| Compound | Symmetry | System | Method | Remark | Result |
|---|---|---|---|---|---|
| Ti2AlN | P63/mmc | Ta migration by the vacancy mechanism, on Al's site, paired with a vacancy of Al | r2SCAN | - | net Bader charge of the Ta atom in the transition state -1.17 e; magnetic moment of Ta at the transition state 0 μB; transition-state relaxation volume 1.7 Å3; minimum Ta-Ti distance at the transition state 2.58 Å; minimum Ta-Al distance at the transition state 2.63 Å |
| ordered Hf$_{0.5}$Zr$_{0.5}$O$_2$ | Pc | Ta-vacancy pair (Ta$_{Hf}$–V$_{Zr}$), polar orthorhombic phase, Hf and Zr in alternate (001) planes, charge -3, atom: Ta with 7 O at 1.83 to 2.24 Å, part of the defect | r2SCAN | - | ground-state q$_{Bader}$(Ta) 2.90 e |
| bare θ-TaN(0001), ending in Ta | - | surface Ta atom (bonded to 3 N, and to Cl of the adsorbate; level with the adsorbate-free surface's top heavy atom; one of 2 alike) beside reacted SiMe3Cl (split into C2H6Si (on Ta), CH3 (on Ta) and Cl (on Ta)), coverage 1.12 per nm² | r2SCAN on r2SCAN+rVV10 geometries | the surface is metastable, as it has a lower form; other products may be lower | Bader atomic charge q(Ta) in the electronic ground state 0.97 e; QTAIM charge of Ta in the presence of the core hole, including the hole's charge 0.35 e |
| pristine Ta(110) | - | surface Ta atom (bonded to 10 Ta, and to 2 C of the adsorbate; level with the adsorbate-free surface's top heavy atom) beside reacted C2H4 (split into C2H2 (on Ta) and 2 × H (on Ta)), adsorbed at an areal density of 0.81/nm² | r2SCAN on r2SCAN+rVV10 geometries | other products may be lower | Bader atomic charge q(Ta) in the electronic ground state 0.44 e; QTAIM charge of Ta in the presence of the core hole, including the hole's charge -0.29 e |
| AlSc | Pm-3m | substitutional Ta impurity at the Sc site | r2SCAN | - | Bader charge on Ta -0.59 e; atomic magnetic moment of tantalum 0 μB; relaxation volume ΔV$_{rel}$ -7.5 Å3; minimum Ta-Al distance 2.85 Å; minimum Ta-Sc distance 3.34 Å |